Calculated properties

the gas-phase oxygen transfer Rh(hfac)(CO) + N2O → RhO(hfac)(CO) + N2 (hfac: hexafluoroacetylacetonate) was studied in PBE0-D3(BJ)//ωB97X-D3(BJ) (remark: the same calculation in ωB97M-V missed its lab check on activation energies; a far lower saddle may exist), where its activation enthalpy ΔH‡ at 298 K for the singlet pathway from isolated reactants equals 65.6 kJ/mol.

the protolytic elimination of HBr from W(OH)2Br3 + H2O to form W(OH)3Br2 in the gas phase was studied in ωB97M-V//ωB97X-D3(BJ) (remark: this method missed its lab check on activation energies; strong spin-orbit coupling is left out), where its enthalpy of activation at 298 K (doublet pathway, from separated reactants) equals 7.2 kJ/mol.

the gas-phase abstraction MoH2(EtCp)2 + CH3 → MoH(EtCp)2 + CH4 was studied in PBE0-D3(BJ)//ωB97X-D3(BJ) (remark: the same calculation in ωB97M-V missed its lab check on activation energies), where its enthalpy of activation at 298 K (doublet pathway, from separated reactants) equals -2.6 kJ/mol.

the protolytic elimination of HCl from Ta(CH3)3Cl2 + CH3OH to form Ta(CH3O)(CH3)3Cl in the gas phase was studied in CCSD(T)//ωB97X-D3(BJ) (remark: the same calculation in ωB97M-V missed its lab check on activation energies; its basis overbinds saddles with such heavy atoms, so the barrier is probably too low), where its activation enthalpy ΔH‡ at 298 K for the singlet pathway from isolated reactants equals 16.0 kJ/mol.

Within PBE0-D3(BJ)//ωB97X-D3(BJ), the gas-phase abstraction Co(EtCp)2 + OH → Co(cyclo[C(CH2CH2)CHCHCHCH])(EtCp) + H2O (remark: the same calculation in ωB97M-V missed its lab check on activation energies) is found to have a ΔH‡(298 K) relative to separated reactants on the triplet surface of -20.0 kJ/mol.

Within r2SCAN-D4//ωB97X-D3(BJ), the gas-phase ligand exchange Hf(N(CH3)2)3Cp + AlCl3 → Hf(N(CH3)2)3Cl + AlCpCl2 (remark: not checked against measurements; the saddle lies below the separated products) is found to have an activation enthalpy ΔH‡ at 298 K for the singlet pathway from isolated reactants of -57.6 kJ/mol.

the protolytic elimination of HF from ReF6 + HI to form ReF5I in the gas phase was studied in PBE0-D3(BJ)//ωB97X-D3(BJ) (remark: the same calculation in ωB97M-V missed its lab check on activation energies; strong spin-orbit coupling is left out), where its enthalpy of activation at 298 K (doublet pathway, from separated reactants) equals 103.1 kJ/mol.

the protonolysis channel of the gas-phase WCl6 + CH3C(O)OH reaction leading to W(CH3C(O)O)Cl5 + HCl was studied in r2SCAN-D4//ωB97X-D3(BJ) (remark: the same calculation in ωB97M-V missed its lab check on activation energies; part of the path wasn't followed, so the barrier may be higher), where its activation enthalpy ΔH‡ at 298 K for the singlet pathway from isolated reactants equals 75.6 kJ/mol.

the gas-phase ligand exchange WH2(O)F2 + SiH4 → WH3(O)F + SiH3F was studied in ωB97M-V//ωB97X-D3(BJ) (ωB97X-V for some structures) (remark: not checked against measurements), where its activation enthalpy ΔH‡ at 298 K for the singlet pathway from isolated reactants equals 38.8 kJ/mol.

the gas-phase abstraction Mo(PhMe)2 + H → Mo(cyclo[C(CH2)CHCHCHCHCH])(PhMe) + H2 was studied in PBE0-D3(BJ)//ωB97X-D3(BJ) (remark: the same calculation in ωB97M-V missed its lab check on activation energies), where its enthalpy of activation at 298 K (doublet pathway, from separated reactants) equals 17.3 kJ/mol.

the protolytic elimination of CH4 from Sn(CH3)2I2 + HI to form Sn(CH3)I3 in the gas phase was studied in r2SCAN-D4//ωB97X-D3(BJ) (remark: the same calculation in ωB97M-V missed its lab check on activation energies), where its activation enthalpy ΔH‡ at 298 K for the singlet pathway from isolated reactants equals 94.0 kJ/mol.

Within ωB97M-V//ωB97X-D3(BJ), the gas-phase protolysis Pt(CH3)(NH2)2Cp + NH3 → Pt(NH2)3Cp + CH4 (remark: this method missed its lab check on activation energies) is found to have an activation enthalpy ΔH‡ at 298 K for the singlet pathway from isolated reactants of 170.7 kJ/mol.